rhombohedral Sc2Fe3Ga in R-3m, #166 was studied in r2SCAN, where its theoretical band gap equals 0.0 eV.
Within HSE06, tetragonal iron trialuminide in P42/mnm, #136 is found to have a lattice thermal conductivity along a at 300 K by the Boltzmann equation in HSE06 of 11.05 W/(m K), a lattice thermal conductivity along b at 300 K by the Boltzmann equation in HSE06 of 11.05 W/(m K), a lattice thermal conductivity along c at 300 K by the Boltzmann equation in HSE06 of 8.94 W/(m K), a free path beyond which half of the heat is carried at 300 K by the Boltzmann equation in HSE06 of 53.2 nm, a mean lattice thermal conductivity with one isotope of each element at 300 K by the Boltzmann equation in HSE06 of 10.37 W/(m K) and a share of the heat-carrying phonons' scattering that is by four-phonon collisions at 300 K by the Boltzmann equation in HSE06 of 3.4 %. Measurements on FeAl3 (C2/m) find a thermal conductivity of 7.95 W/(m K) (thin reaction layer between steel and cast Al).
Within r2SCAN, cubic Ca3Cu6Zn2 in Im-3m, #229 is found to have a density of 5.49 g/cm³, an energy above competing phases of 34 meV/atom, a cohesive energy of 3.10 eV/atom and a states at Fermi level of 0.47 per eV per atom.
Within r2SCAN, the (1 0 0) cubic Nb3Bi surface in Pm-3n, #223 is found to have a surface energy of 1.9 J/m².
Within r²SCAN+rVV10, with independent particles, orthorhombic La3B2N4 in Immm, #71 is found to have a film's extinction coefficient k at 365 nm of 0.81 and a film's refractive index n at 365 nm of 2.68.
Within r²SCAN+U, rhombohedral chromium trifluoride in R-3c, #167 is found to have a density of 3.90 g/cm³ and an energy above competing phases of -209 meV/atom. In the lab, it shows a density of 3.8 g/cm³ (288 to 298 K).
tetragonal FeCo5Ga4 in P4/mmm, #123 was studied in r2SCAN, where its net magnetic moment equals 0.5 μB per atom.
hexagonal BABF in P-62c, #190 was studied in Boltzmann equation in r²SCAN, where its share of the lattice thermal conductivity that is tunnelling between modes at 300 K by the Boltzmann equation in r2SCAN equals 7.18 %, its ratio of the best direction's lattice thermal conductivity to the worst's at 300 K by the Boltzmann equation in r2SCAN equals 1.16, its lattice thermal conductivity in its worst direction at 300 K by the Boltzmann equation in r2SCAN equals 2.74 W/(m K), its mean width of the phonons, as a share of their frequency, at 300 K by the Boltzmann equation in r2SCAN equals 2.22 % and its mean lattice thermal conductivity in r2SCAN at 300 K equals 3.02 W/(m K).
Within PBEsol, the (1 1 4) tetragonal Hg2GeSiAs4 surface in I-4, #82 is found to have a surface energy of 0.5 J/m².
Within r²SCAN+U, cubic ordered Zr0.5Ti0.5F3 in Fm-3m, #225 is found to have a theoretical band gap of 1.3 eV.
Within r2SCAN, hexagonal calcium monophosphide in P-62m, #189 is found to have a lattice thermal conductivity along a at 300 K by the Boltzmann equation in r2SCAN of 8.36 W/(m K), a lattice thermal conductivity along b at 300 K by the Boltzmann equation in r2SCAN of 8.36 W/(m K), a lattice thermal conductivity along c at 300 K by the Boltzmann equation in r2SCAN of 8.98 W/(m K), a free path beyond which half of the heat is carried at 300 K by the Boltzmann equation in r2SCAN of 27.3 nm, a mean lattice thermal conductivity with one isotope of each element at 300 K by the Boltzmann equation in r2SCAN of 8.73 W/(m K) and a share of the heat-carrying phonons' scattering that is by four-phonon collisions at 300 K by the Boltzmann equation in r2SCAN of 7.0 %.
Within r2SCAN, CaCu2O4 in I41/a is found to have a mean linear thermal expansion at 300 K in the full quasi-harmonic approximation by r2SCAN of 9.1 10⁻⁶/K, a share of the positive part of the expansion at 300 K that modes with a negative Grüneisen parameter cancel, by r2SCAN of 1 %, a lowest thermal expansion in any direction at 300 K by r2SCAN of 3.7 10⁻⁶/K and a highest thermal expansion in any direction at 300 K by r2SCAN of 11.4 10⁻⁶/K.
orthorhombic zinc gallate in Imma, #74 was studied in r²SCAN+U, where its density equals 6.22 g/cm³ and its energy above competing phases equals 57 meV/atom. In experiments on ZnGa2O4 (spinel, Fd-3m), the density is 6.08 g/cm³ (X-ray density).
Within Boltzmann transport at a constant relaxation time (r²SCAN's bands fitted to HSE06's, with spin-orbit coupling), cubic magnesium silicide in Fm-3m, #225 (temperature: 900, bands: hse06, doping: 19) is found to have a Seebeck coefficient with 10¹⁹ holes per cm³ at 900 K from the bands alone of 331 μV/K, a conductivity mass with 10¹⁹ holes per cm³ at 900 K of 0.41 mₑ, a complexity factor with 10¹⁹ holes per cm³ at 900 K of 7.5, a peak power factor with holes at 900 K for 10 fs of 99.1 μW/(cm K²), a peak power factor with holes at 900 K for 10 fs along the best axis of 99.1 μW/(cm K²) and a ratio of the best axis's peak power factor with holes at 900 K to the worst axis's at that doping of 1.0.
Within r2SCAN, epsilon-silver vanadium oxide in C2/m, #12 is found to have a density of 4.86 g/cm³, an energy above competing phases of 4 meV/atom and a cohesive energy of 5.39 eV/atom.
Within r²SCAN+rVV10, tetragonal ordered Mg0.2Zn0.8Te in I-4, #82 is found to have a formation energy of -0.6 eV per atom.
the (0 1 2) orthorhombic ZrRhCu2 surface in Pmmn, #59 was studied in r²SCAN+rVV10, where its surface energy equals 2.1 J/m².
Within r2SCAN, rhombohedral Mn2Pd4InSb in R-3m, #166 is found to have a net magnetic moment of 1.1 μB per atom.
Within r2SCAN, orthorhombic CsTbCdSe3 in Cmcm, #63 is found to have a shear modulus of 16 GPa and a Young's modulus of 39 GPa.
tetragonal Cu2InAlS4 in I-4, #82 was studied in Boltzmann equation in r²SCAN, where its share of the lattice thermal conductivity that is tunnelling between modes at 300 K by the Boltzmann equation in r2SCAN equals 2.05 %, its ratio of the best direction's lattice thermal conductivity to the worst's at 300 K by the Boltzmann equation in r2SCAN equals 1.10, its lattice thermal conductivity in r2SCAN at 300 K in the worst direction equals 5.88 W/(m K), its mean width of the phonons, as a share of their frequency, at 300 K by the Boltzmann equation in r2SCAN equals 3.58 % and its mean lattice thermal conductivity at 300 K by the Boltzmann equation in r2SCAN equals 6.29 W/(m K).
BiInS4 in P2/m was studied in Boltzmann equation in r²SCAN+rVV10 (remark: without scattering by electrons), where its ratio of the best direction's lattice thermal conductivity to the worst's at 300 K by the Boltzmann equation in r2SCAN equals 5.74, its lattice thermal conductivity in its worst direction at 300 K by the Boltzmann equation in r2SCAN equals 0.94 W/(m K) and its mean lattice thermal conductivity at 300 K by the Boltzmann equation in r2SCAN equals 3.61 W/(m K).
Within r2SCAN, the (10-12) surface of Sc2CSb in P63/mmc is found to have a surface energy of 1.2 J/m².
Within r2SCAN, monoclinic Hf2Te in C2/m, #12 is found to have a density of 11.15 g/cm³, an energy above competing phases of 18 meV/atom, a cohesive energy of 5.56 eV/atom and a states at Fermi level of 0.59 per eV per atom.
hexagonal titanium monoxide in P-62m, #189 was studied in phonons alone in r²SCAN, at 300 K, where its mean free path of electrons at 300 K in r2SCAN, with any correction for spin-orbit coupling equals 24.3 nm and its phonon-limited resistivity at 300 K in r2SCAN, with any correction for spin-orbit coupling equals 24.83 μΩ cm.